Calculations on tetragonal MnFeNi₆ in P4/mmm (-3% (001) biaxial strain) with GGA-PBEsol yield an ε⊥ (normal to the (001) plane) of 3.225 %.
Calculations on monoclinic Al₅Co₂MnPtAu in Pm with DFT-LDA (remark: doubtful: it includes the strain energy of another functional's geometry) yield an E_f of -0.56 eV per atom.